| Crystal | Space group | Theory | Calculated minimum direct band gap [eV] | Calculated E<sub>gap</sub> with SO coupling [eV] | Calculated smallest direct gap including spin–orbit coupling (SOC) [eV] |
|---|---|---|---|---|---|
| K3ScSb2O6 | P-3m1 | HSE06 | 4.09 | 3.69 | 4.03 |